First-principles data

r2SCAN meta-GGA gives CaOsRuO$_{6}$ [P312] (remark: doubtful) a density of 6.182 g/cc, a mean nearest-neighbour distance of 1.991 Å, a cell parameter a of 5.208 Å, a unit cell dimension c of 4.888 Å and a mean distance d$_{avg}$ of the 6 nearest atoms from the Ca site of 2.387 Å.

r2SCAN meta-GGA predicts that NbCoIrSi2 [I-4m2] has a density of 9.607 g/cc, a mean nearest-neighbour distance of 2.410 Å, a cell parameter a of 3.736 Å, a unit cell dimension c of 9.910 Å and a mean distance d$_{avg}$ of the 4 nearest atoms from the Ir site of 2.295 Å.

HSE06 hybrid DFT predicts that ZnGa2SiAsP3 [Cm] has a density of 4.089 g/cc, a mean nearest-neighbour distance of 2.312 Å, a cell parameter a of 7.766 Å, a lattice parameter b of 7.761 Å, a unit cell dimension c of 6.638 Å and a β (conventional cell) of 125.6 degrees.

HSE06 hybrid DFT predicts that Ac2SeSTe [P3m1] has a density of 6.661 g/cc, a mean nearest-neighbour distance of 3.098 Å, a mean interatomic distance between sulfur and its 4 nearest neighbouring atoms of 3.002 Å and a mean interatomic distance between selenium and its 4 nearest neighbouring atoms of 3.001 Å.

GGA-PBEsol gives NaLiNb2O4 [P-3m1] (1 + 1 superlattice) a density of 5.745 g/cc, a mean nearest-neighbour distance of 2.148 Å, a cell parameter a of 2.919 Å, a unit cell dimension c of 10.96 Å, a mean interatomic distance between lithium and its 6 nearest neighbouring atoms of 2.117 Å and a mean interatomic distance between sodium and its 6 nearest neighbouring atoms of 2.316 Å.

r2SCAN meta-GGA predicts that Ti$_{2}$N [P$\bar{3}$m1] has a density of 4.921 g/cc, a mean nearest-neighbour distance of 2.089 Å, a cell parameter a of 2.991 Å, a unit cell dimension c of 4.780 Å and a mean distance d$_{avg}$ of the 3 nearest atoms from the Ti site of 2.089 Å. When Ti2N (P42/mnm) is measured, the density is 4.913 g/cm³ (X-ray density).

r2SCAN meta-GGA predicts that RuNiCuAl3 [P4mm] has a density of 6.628 g/cc, a mean nearest-neighbour distance of 2.525 Å, a cell parameter a of 2.974 Å, a unit cell dimension c of 8.616 Å and a mean distance d$_{avg}$ of the 14 nearest atoms from the Ru site of 2.713 Å.

r2SCAN meta-GGA gives Cu3Au-type PtCu$_{3}$ (+2.4% equibiaxial strain in (001)) a density of 12.66 g/cc, a mean nearest-neighbour distance of 2.592 Å, a min. Pt–1NN distance of 2.592 Å, a longest Pt–X distance (X = first-shell neighbor) of 2.667 Å and a strain perpendicular to the (001) plane of -3.495 %.